Relaxed structures from a DFT study of the etch step (*NH)2(*O)SiF + HF(g) + HF(g) → (*NH)2SiF2 + *OH + HF(g) (HF breaking the Si-O back bond, with a second HF as the proton's relay; NH in place of two of the site's O neighbours) on α-cristobalite SiO2(101) with 4.9 single silanols per nm²

They can include metastable forms, forms that only their symmetry keeps from distorting, and reference structures, such as a clean host or a free molecule. Many lattices were held, and may come from another functional. Learned potentials proposed many of the starting structures, and made any amorphous part.

A slab (2 F, 18 H, 2 N, 61 O and 32 Si atoms), relaxed in r2SCAN+rVV10 with the first 40 atoms held:
115
Lattice="12.8567 0 0 -2.0524 12.6918 0 0 0 25" pbc="T T F"
H 7.08 2.814 6
H 3.353 5.987 6
H -0.375 9.16 6
H 8.755 12.333 6
H 1.73 0.184 6.474
H 10.859 3.357 6.474
H 7.132 6.53 6.474
H 3.405 9.703 6.474
O 5.86 1.102 7.332
O 2.133 4.275 7.332
O 11.262 7.448 7.332
O 7.535 10.621 7.332
Si 6.589 2.542 7.355
Si 2.862 5.715 7.355
Si -0.866 8.888 7.355
Si 8.264 12.061 7.355
Si 2.254 0.295 7.843
O 9.267 0.518 7.774
Si 11.383 3.467 7.843
O 5.539 3.691 7.774
Si 7.656 6.64 7.843
O 1.812 6.864 7.774
Si 3.929 9.813 7.843
O 10.941 10.037 7.774
O 0 2.816 7.898
O 9.129 5.989 7.898
O 5.402 9.162 7.898
O 1.675 12.335 7.898
Si 5.232 0.017 8.345
O 2.383 1.84 8.29
Si 1.505 3.19 8.345
O 11.512 5.013 8.29
Si 10.634 6.363 8.345
O 7.785 8.186 8.29
Si 6.907 9.536 8.345
O 4.058 11.358 8.29
O 7.806 2.577 8.414
O 4.078 5.75 8.414
O 0.351 8.923 8.414
O 9.481 12.096 8.414
Si 5.38 4.896 8.847
Si 10.782 11.24 8.85
Si 9.099 1.713 8.861
O 10.406 2.665 8.871
O 6.681 5.85 8.863
Si 1.651 8.065 8.854
O 2.954 9.021 8.864
O -0.771 12.195 8.864
O 5.259 0.63 9.841
O 1.54 3.9 9.791
O 10.631 7.023 9.819
O 6.98 10.143 9.827
O 5.203 4.315 10.344
O 8.863 1.101 10.359
O 1.451 7.493 10.35
O 10.6 10.678 10.351
H 5.415 12.005 10.777
O 0.107 2.249 11.182
Si 0.843 3.687 11.221
Si 6.222 10.021 11.249
Si 4.62 0.555 11.328
O 9.083 5.479 11.264
Si 9.932 6.86 11.262
O 5.152 11.241 11.308
O 5.422 8.624 11.37
O 3.515 1.752 11.485
O -0.202 4.877 11.53
O 1.868 11.803 11.499
O 8.97 8.119 11.577
Si 9.423 1.396 11.872
Si 5.655 4.593 11.875
Si 1.919 7.716 11.887
Si -1.762 10.942 11.872
O 10.925 0.831 12.046
O 9.51 3.001 12.063
O 3.38 7.081 12.133
O -0.289 10.335 12.109
O 7.107 3.946 12.183
O 5.781 6.158 12.199
O 2.057 9.282 12.249
O -1.615 12.518 12.2
Si 12.464 1.202 12.315
O 1.987 3.741 12.364
Si 8.668 4.347 12.354
O 11.095 6.842 12.391
Si 4.91 7.506 12.431
O 7.384 10.107 12.38
N 5.798 0.946 12.504
Si 1.252 10.662 12.473
H 5.878 1.961 12.575
Si 3.289 2.837 12.678
Si -0.437 5.969 12.712
Si 8.713 9.243 12.724
O 4.594 3.795 12.811
O 0.839 6.956 12.828
O 10.005 10.222 12.831
N 8.544 0.548 13.062
Si 6.942 0.307 13.566
H 9.212 0.086 13.674
O -0.186 1.883 13.782
O 8.95 4.908 13.851
O 5.05 8.039 13.949
O 1.367 11.165 14.015
F 4.577 11.494 13.962
H 0.716 1.829 14.136
O 2.911 2.105 14.084
H 9.876 4.921 14.136
O -0.794 5.199 14.105
O 8.358 8.54 14.148
H -0.383 4.34 14.261
H 5.933 8.273 14.262
H 3.483 1.4 14.404
H 8.858 7.763 14.415
H 2.187 10.94 14.468
F 6.751 1.069 14.952

A slab (2 F, 18 H, 2 N, 61 O and 32 Si atoms), relaxed in r2SCAN+rVV10 with the first 40 atoms held:
115
Lattice="12.8567 0 0 -2.0524 12.6918 0 0 0 25" pbc="T T F"
H 7.08 2.814 6
H 3.353 5.987 6
H -0.375 9.16 6
H 8.755 12.333 6
H 1.73 0.184 6.474
H 10.859 3.357 6.474
H 7.132 6.53 6.474
H 3.405 9.703 6.474
O 5.86 1.102 7.332
O 2.133 4.275 7.332
O 11.262 7.448 7.332
O 7.535 10.621 7.332
Si 6.589 2.542 7.355
Si 2.862 5.715 7.355
Si -0.866 8.888 7.355
Si 8.264 12.061 7.355
Si 2.254 0.295 7.843
O 9.267 0.518 7.774
Si 11.383 3.467 7.843
O 5.539 3.691 7.774
Si 7.656 6.64 7.843
O 1.812 6.864 7.774
Si 3.929 9.813 7.843
O 10.941 10.037 7.774
O 0 2.816 7.898
O 9.129 5.989 7.898
O 5.402 9.162 7.898
O 1.675 12.335 7.898
Si 5.232 0.017 8.345
O 2.383 1.84 8.29
Si 1.505 3.19 8.345
O 11.512 5.013 8.29
Si 10.634 6.363 8.345
O 7.785 8.186 8.29
Si 6.907 9.536 8.345
O 4.058 11.358 8.29
O 7.806 2.577 8.414
O 4.078 5.75 8.414
O 0.351 8.923 8.414
O 9.481 12.096 8.414
Si 1.651 8.066 8.847
Si 10.782 11.239 8.846
Si 9.102 1.713 8.869
O 10.408 2.667 8.868
Si 5.377 4.892 8.853
O 6.684 5.842 8.864
O 2.956 9.021 8.867
O -0.773 12.195 8.868
O 5.152 0.709 9.79
O 1.558 3.871 9.806
O 10.707 7.015 9.818
O 6.951 10.162 9.835
O 1.465 7.491 10.344
O 10.597 10.652 10.34
O 8.907 1.15 10.391
O 5.186 4.321 10.357
O 5.838 8.204 11.211
Si 4.671 0.429 11.307
O 0.258 2.165 11.26
Si 0.971 3.613 11.281
O 9.221 5.441 11.271
Si 10.097 6.799 11.289
Si 6.354 9.743 11.271
O 1.909 11.661 11.335
H 6.829 0.335 11.395
O 9.125 8.037 11.639
O 5.111 10.728 11.578
O -0.082 4.774 11.661
O 3.565 1.494 11.807
Si 2.056 7.652 11.841
Si -1.667 10.865 11.83
Si 9.56 1.401 11.872
O 7.264 3.783 11.939
Si 5.77 4.395 11.866
O 3.54 7.018 11.931
O 11.026 0.728 11.978
O -0.211 10.178 11.975
N 6.15 0.583 12.117
O 9.743 3 12.09
O -1.489 12.424 12.193
Si 12.558 1.091 12.334
Si 8.771 4.267 12.288
Si 5.076 7.311 12.332
O 2.185 9.208 12.275
O 2.176 3.663 12.357
O 5.877 5.913 12.415
O 11.278 6.773 12.392
O 7.506 9.92 12.405
H 4.587 10.529 12.363
Si 1.315 10.569 12.36
Si 3.41 2.74 12.829
O 4.787 3.577 12.848
Si -0.253 5.923 12.796
O 1.046 6.886 12.84
Si 8.882 9.159 12.773
O 10.148 10.163 12.86
N 8.657 0.685 13.138
Si 7.023 0.504 13.541
H 9.283 0.181 13.758
O -0.219 1.684 13.841
O 8.951 4.76 13.83
O 5.073 8.098 13.755
O 1.452 11.226 13.844
H 8.442 5.528 14.108
H 0.657 1.847 14.215
H 5.917 8.298 14.174
O 8.618 8.471 14.231
O 2.984 2.227 14.312
O -0.409 5.312 14.284
F 4.831 11.815 14.331
H 11.716 4.704 14.429
F 6.438 1.545 14.59
H 1.587 10.63 14.585
H 3.606 1.671 14.791
H 9.382 8.343 14.8

A slab (3 F, 19 H, 2 N, 61 O and 32 Si atoms), relaxed in r2SCAN+rVV10 with the first 40 atoms held:
117
Lattice="12.8567 0 0 -2.0524 12.6918 0 0 0 25" pbc="T T F"
H 7.08 2.814 6
H 3.353 5.987 6
H -0.375 9.16 6
H 8.755 12.333 6
H 1.73 0.184 6.474
H 10.859 3.357 6.474
H 7.132 6.53 6.474
H 3.405 9.703 6.474
O 5.86 1.102 7.332
O 2.133 4.275 7.332
O 11.262 7.448 7.332
O 7.535 10.621 7.332
Si 6.589 2.542 7.355
Si 2.862 5.715 7.355
Si -0.866 8.888 7.355
Si 8.264 12.061 7.355
Si 2.254 0.295 7.843
O 9.267 0.518 7.774
Si 11.383 3.467 7.843
O 5.539 3.691 7.774
Si 7.656 6.64 7.843
O 1.812 6.864 7.774
Si 3.929 9.813 7.843
O 10.941 10.037 7.774
O 0 2.816 7.898
O 9.129 5.989 7.898
O 5.402 9.162 7.898
O 1.675 12.335 7.898
Si 5.232 0.017 8.345
O 2.383 1.84 8.29
Si 1.505 3.19 8.345
O 11.512 5.013 8.29
Si 10.634 6.363 8.345
O 7.785 8.186 8.29
Si 6.907 9.536 8.345
O 4.058 11.358 8.29
O 7.806 2.577 8.414
O 4.078 5.75 8.414
O 0.351 8.923 8.414
O 9.481 12.096 8.414
Si 1.649 8.061 8.844
Si 9.105 1.716 8.86
O 10.409 2.672 8.865
Si 5.379 4.893 8.854
O 6.679 5.852 8.865
O 2.952 9.019 8.87
Si 10.783 11.24 8.854
O -0.772 12.194 8.865
O 5.198 0.622 9.841
O 1.552 3.922 9.775
O 10.672 7.029 9.813
O 6.903 10.179 9.826
O 1.447 7.421 10.315
O 8.928 1.145 10.368
O 5.21 4.324 10.362
O 10.604 10.677 10.359
O 0.308 2.174 11.207
Si 0.932 3.665 11.23
O 9.173 5.414 11.218
Si 4.605 0.485 11.342
Si 9.993 6.809 11.253
O 5.478 8.533 11.293
Si 6.246 9.965 11.28
O 1.753 11.763 11.445
O 3.576 1.706 11.638
O -0.18 4.786 11.575
O 9.005 8.04 11.583
O 5.207 11.156 11.618
Si 1.938 7.638 11.837
Si 9.535 1.397 11.858
Si 5.722 4.531 11.887
Si -1.746 10.881 11.886
O 11.046 0.849 12.012
O 7.193 3.913 12.127
O 3.412 7.017 12.077
O 2.094 9.215 12.135
O -0.292 10.212 12.114
O 9.626 2.99 12.153
Si 12.584 1.165 12.337
O 2.117 3.818 12.315
Si 8.741 4.323 12.342
O 5.83 6.103 12.259
O -1.55 12.44 12.263
O 11.151 6.794 12.384
Si 4.938 7.439 12.352
O 7.426 9.998 12.387
Si 1.257 10.566 12.402
N 5.862 0.585 12.481
Si -0.397 5.908 12.73
Si 8.757 9.147 12.742
Si 3.342 2.861 12.761
O 0.888 6.892 12.814
O 10.026 10.149 12.843
Si 5.144 12.286 12.792
O 4.703 3.743 12.869
N 8.603 0.523 12.98
H 5.917 1.464 12.985
H 9.121 0.303 13.825
O -0.083 1.866 13.796
O 8.971 4.97 13.819
O 5.032 8.075 13.868
O 1.551 10.951 13.97
H 0.834 1.897 14.126
H 9.882 4.945 14.148
O -0.755 5.179 14.141
O 2.85 2.251 14.172
H 5.913 8.293 14.207
O 8.397 8.422 14.153
F 4.983 11.482 14.159
H -0.367 4.31 14.305
H 8.797 7.565 14.341
H 2.065 10.251 14.438
H 3.379 1.566 14.639
H 3.806 8.715 14.637
H 1.9 12.207 14.727
F 3.011 9.031 15.079
F 4.18 0.305 15.254

A slab (1 F, 17 H, 2 N, 61 O and 32 Si atoms), relaxed in r2SCAN+rVV10 with the first 40 atoms held:
113
Lattice="12.8567 0 0 -2.0524 12.6918 0 0 0 25" pbc="T T F"
H 7.08 2.814 6
H 3.353 5.987 6
H -0.375 9.16 6
H 8.755 12.333 6
H 1.73 0.184 6.474
H 10.859 3.357 6.474
H 7.132 6.53 6.474
H 3.405 9.703 6.474
O 5.86 1.102 7.332
O 2.133 4.275 7.332
O 11.262 7.448 7.332
O 7.535 10.621 7.332
Si 6.589 2.542 7.355
Si 2.862 5.715 7.355
Si -0.866 8.888 7.355
Si 8.264 12.061 7.355
Si 2.254 0.295 7.843
O 9.267 0.518 7.774
Si 11.383 3.467 7.843
O 5.539 3.691 7.774
Si 7.656 6.64 7.843
O 1.812 6.864 7.774
Si 3.929 9.813 7.843
O 10.941 10.037 7.774
O 0 2.816 7.898
O 9.129 5.989 7.898
O 5.402 9.162 7.898
O 1.675 12.335 7.898
Si 5.232 0.017 8.345
O 2.383 1.84 8.29
Si 1.505 3.19 8.345
O 11.512 5.013 8.29
Si 10.634 6.363 8.345
O 7.785 8.186 8.29
Si 6.907 9.536 8.345
O 4.058 11.358 8.29
O 7.806 2.577 8.414
O 4.078 5.75 8.414
O 0.351 8.923 8.414
O 9.481 12.096 8.414
Si 10.779 11.24 8.848
Si 9.103 1.716 8.858
O 10.409 2.671 8.867
Si 5.379 4.892 8.852
O 6.68 5.849 8.866
Si 1.651 8.066 8.855
O 2.956 9.019 8.868
O -0.771 12.191 8.867
O 5.243 0.644 9.825
O 1.569 3.887 9.798
O 10.672 7.016 9.818
O 6.894 10.163 9.834
O 5.205 4.299 10.349
O 10.559 10.673 10.343
O 8.916 1.136 10.362
O 1.445 7.506 10.358
O 0.274 2.138 11.197
Si 0.939 3.609 11.247
O 9.18 5.381 11.217
Si 4.622 0.414 11.296
Si 9.999 6.777 11.259
O 5.53 8.477 11.321
Si 6.266 9.92 11.301
O 1.847 11.653 11.319
O 3.542 1.599 11.573
O -0.149 4.748 11.597
O 9.009 7.999 11.604
O 5.215 11.099 11.663
Si 9.52 1.371 11.852
Si 5.711 4.484 11.877
Si 1.95 7.659 11.891
Si -1.747 10.854 11.854
O 11.023 0.799 12.007
O -0.28 10.195 11.987
O 7.189 3.868 12.11
O 3.42 7.024 12.068
O 9.632 2.961 12.158
Si 12.56 1.121 12.323
Si 8.734 4.29 12.335
O 5.799 6.038 12.283
O 2.075 9.209 12.341
O -1.554 12.409 12.256
O 2.106 3.686 12.368
O 11.164 6.753 12.384
Si 4.951 7.412 12.406
O 7.466 9.987 12.388
Si 1.236 10.587 12.378
N 5.838 0.548 12.478
Si 3.359 2.729 12.721
Si -0.381 5.877 12.74
H 6 1.498 12.802
O 4.704 3.629 12.827
O 0.902 6.857 12.833
Si 8.781 9.12 12.754
O 10.066 10.105 12.839
Si 5.129 12.255 12.802
N 8.573 0.518 12.978
H 9.079 0.329 13.838
O -0.115 1.815 13.79
O 8.953 4.931 13.817
O 5.04 8.016 13.904
O 1.306 11.268 13.861
H 0.789 1.788 14.142
O 2.965 2.009 14.133
H 9.868 4.92 14.138
O -0.747 5.149 14.152
H 5.91 8.248 14.248
O 8.449 8.413 14.179
F 4.946 11.511 14.2
H 3.326 1.127 14.286
H -0.375 4.271 14.301
H 8.803 7.531 14.338
H 1.919 10.868 14.485
